Computed values

When the 4-cation-layer unsupported (101) slab of anatase TiO<sub>2</sub> (space group I41/amd) (biaxial strain ε = +2%, bare surfaces) is calculated with one-shot HSE06 on r²SCAN+rVV10 orbitals and geometries (remark: not checked against measurements; one-shot gaps come out too wide in this compound; the k-mesh can miss a band edge), the electron affinity averaged over both surfaces is 4.24 eV and the theoretical E<sub>gap</sub> (counting any surface states) is 4.2 eV.